DFT results

Compound & Space group & Functional & Result \\
\hline
HgNi2TeO6 & R3 & HSE06 & maximum absolute local magnetic moment on Ni (atomic-sphere integration) 1.72 μB \\
WMo2Br12 & P-31m & HSE06 & maximum absolute local magnetic moment on Mo (atomic-sphere integration) 2.21 μB \\